First-principles data

| Crystal | Symmetry | System | Functional | Remark | Result |
|---|---|---|---|---|---|
| TiTa6V12WS38 | P-3, #147 | - | r²SCAN | - | volume 19.4 Å^3/atom |
| Hf2Zr5B4N4 | R3m, #160 | spin polarisation off | r²SCAN | - | volume 12.0 Å^3/atom |
| GaAsSe | P3m1, #156 | - | r²SCAN | - | ρ 4.68 g/cc; energy above the lowest-energy combination of other phases 42 meV atom⁻¹; energy of cohesion 3.20 eV/atom |
| Th4Si3Bi | R-3m, #166 | (01-15) slab | r2SCAN+rVV10 | - | surface energy γ 1.34 J/m^2 |
| Ru2TaSn | I4/mmm | (102) surface | r²SCAN | - | WF 4.16 eV |
| ScHf2Ti6N9 | P-31m | (11-22) surface, slab: large | RPBE | - | OH adsorption energy (RPBE) -1.52 eV |
| ordered Sr8AgZr1.5Ti5.5O24 | P1, #1 | - | r2SCANh | - | ΔHf -3.19 eV/atom |
| TiFeSb | Pnma | - | r²SCAN | - | maximum on-site magnetic moment 2.23 μB; saturation magnetization 0.00 T; abs((N_↑ − N_↓)/(N_↑ + N_↓)) at EF 0.00 %; energy of the lowest non-ferromagnetic order relative to the ferromagnetic state -51 meV per magnetic atom |
| Ti3Si2 | P6_3mc, #186 | - | DFT-LDA | - | volume 14.6 Å^3/atom |
| AlSbO3 | R-3, #148 | - | HSE06+D3 | - | ΔHf -2.26 eV/atom |
| HfZrN2IBr | Pm | C on N's site | the study of a defect (r2SCAN+rVV10, along one configuration coordinate) | - | full width at half maximum of the defect emission at 300 K 0.36 eV; total Huang-Rhys (HR) factor of the defect centre 5.6 |
| La16CuIr7O48 | P-1, #2 | - | r2SCANh | the magnetic order is undecided | maximum on-site magnetic moment 1.16 μB; saturation magnetization 0.07 T; energy of the lowest non-ferromagnetic order relative to the ferromagnetic state -6 meV per magnetic atom |
| Hf3WC4 | R-3m | - | r²SCAN | - | ΔHf -0.84 eV/atom |
| PtGaSe3 | P-3m1 | - | rev-vdW-DF2 | - | volume 23.4 Å^3/atom |
| AsON | I2_12_12_1, #24 | - | G0W0 with spin-orbit coupling | - | calculated energy gap 4.56 eV |
| Ni16Pt15AuGe7Si24B | P1, #1 | - | r²SCAN | - | shear modulus G 79 GPa; E-modulus 206 GPa |
| BaNiPtInGe | P4/nmm, #129 | - | r²SCAN | - | volume 21.3 Å^3/atom |
| MgInGaTe4 | I-4, #82 | (101) slab | r2SCAN+rVV10 | - | surface energy γ 0.49 J/m^2 |
| Y2ON | R-3m, #166 | - | r²SCAN | - | bulk modulus K 164 GPa |
| ordered Rb0.5K0.5TaTeO6 | Imm2, #44 | (211) slab | r²SCAN | perhaps lowered by a distortion | surface energy γ 1.16 J/m^2 |
| Tl3Ba7F23 | P-3, #147 | - | r²SCAN | - | ΔHf -3.41 eV/atom |
| ZrWC2 | R-3m, #166 | - | r²SCAN | - | bulk modulus K 306 GPa |
| PtBi | Pmma, #51 | - | optB86b-vdW | - | magnetic moment per atom 0.00 Bohr magnetons per atom |
| YHfZrO5Cl | P2_1/c, #14 | (100) slab | r2SCAN+rVV10 | - | surface energy γ 0.20 J/m^2 |